Simulation summary

Task: estimate the r2SCAN result for cubic SrTiO3 (Pm-3m) with Ge on 12.5% of the Ti sites (2.1×10²¹ cm⁻³) (periodic array of neutral dopants, at the undoped r2SCAN lattice, site symmetry m-3m) (remark: not checked against measurements).
Answer: average bond length around Ge 1.918 Å, displacement Δr of Ge relative to the host lattice site 0.00 Å and average first-shell distance around the replaced atom in the undoped lattice 1.953 Å

Q: What does r2SCAN give for α-Ga2O3 (R-3c) doped with Ge on 6.25% of the Ga sites (2.6×10²¹ cm⁻³) (periodic array of neutral dopants, at the undoped r2SCAN lattice, site symmetry 3) (remark: not checked against measurements)?
A: The average bond length around Ge is 1.946 Å, the distance from Ge to its closest neighboring atom is 1.886 Å, the longest Ge nearest-neighbor bond length is 2.006 Å, the displacement Δr of Ge relative to the host lattice site is 0.04 Å and the average first-shell distance around the replaced atom in the undoped lattice is 1.999 Å.